Simulation summary

According to GGA-PBEsol, the band of the Si-Cl stretch of Cl bonded to Si (one mode per cell) at the reacting site before the step Cl* + H* → HCl(g) (with both atoms from the first of two neighbouring top atoms that aren't dimerised (SiH-Cl and SiH-H); each site atom also has an outer H) on H/Si(001)-(2×1) (fully covered apart from the reacting sites) (2.4 nm² cell) has a mean length of the stretching bonds of 2.078 Å. According to r²SCAN+rVV10, the band of the Si-O stretch of O bonded to Hf and Si (mixed with the rock of CH3 bonded to C; one mode per cell) at the reacting site after the step O-HfCl3* + iPrOH → O-HfCl2(OiPr)* + HCl (earlier: HfCl4 binds at O-H and loses Cl as HCl) on OH-terminated α-cristobalite SiO2(101) with 4.9 single Si-OH groups per nm² (1.6 nm² cell) (remark: the product may have lower forms) has a mean length of the stretching bonds of 1.609 Å, a Cartesian force constant between the bond's two atoms (along the bond) of 25.5 eV/Å² and a share of the named motion in the band of 30 %.